Q: What does optB86b-vdW give for PtCo2Fe [P2/m]?
A: The net moment is 1.6 μB per atom.

Task: estimate the DFT-PBE result for ordered PtGe0.375Si0.625 [Cm] (remark: doubtful: it includes the strain energy of another functional's geometry).
Answer: energy of formation -0.6 eV per atom

Q: What does DFT (r2SCAN) give for ordered SnS1.25Se0.75 [R3m]?
A: The lattice constant a is 7.493 Å, the lattice constant c is 18.53 Å, the density is 4.823 g/cm³, the mean distance to the nearest neighbour is 2.614 Å, the shortest distance from Sn to its first shell of neighbours is 2.581 Å and the longest distance from Sn to its first shell of neighbours is 2.710 Å.

Task: estimate the PET-OMAD-S (machine-learned potential) result for Mo3TaTi2 [Cmmm] ((001) in-plane biaxial strain of -2%).
Answer: energy relative to the unstrained cell 7.750 meV/atom and mean in-plane stress, positive in tension -3.993 GPa